Simulation summary

a (100)-oriented Au1 Ni1 Sn2 surface (Pmmn, #59) (d_slab = 5.8 Å) was studied in r²SCAN, where its E_surf equals 0.75 J m⁻². Within vdW-DF-C09, Si_Sb (next to 3 Al and 1 Ga) in Al3 Ga5 Sb8 (Cmm2, #35) (substituted fraction x = 1/16) (remark: doubtful: it includes the strain energy of another functional's geometry) is found to have a ΔE_sub of 0.86 eV. Cd3 Te4 Zn1 (P1, #1) was studied in HSE (remark: doubtful: it includes the strain energy of another functional's geometry), where its energy of mixing ΔE_mix (reference states: ZnTe and CdTe, both in space group I4/m) equals 6.467 meV per atom. Within rev-vdW-DF2, Cr_Ga in beta-GaSe (P63/mmc, #194) (substituted fraction x = 1/16) (remark: doubtful) is found to have a ΔE_sub of 1.80 eV.